Simulation summary

Cr1 Fe1 Se1 Te1 (P3m1, #156), (11$\bar{2}$0) facet, t$_{film}$ = 3.9 Å by MACE-MPA-0 (machine-learned potential) => surface energy σ 0.18 J/m^2
As3 Ga5 In1 P3 (P31m, #157), (10$\bar{1}$0) facet, t$_{film}$ = 6.0 Å by r2SCAN => E$_{vac}$ − E$_{VBM}$ 5.73 eV
Ge3 Si5 Ti8 (P2/m, #10), $\mathrm{V_{Si}}^{0}$ (site 4 of 4), 32-atom host supercell by r2SCAN => N(E) within ~0.4 eV of E$_F$ 0.597 states/eV per atom
Al2 Ni1 Zn1 Zr2 (C2/m, #12), (010) facet, t$_{film}$ = 5.7 Å by PBEsol => N(E) within ~0.2 eV of E$_F$ 0.836 states/eV per atom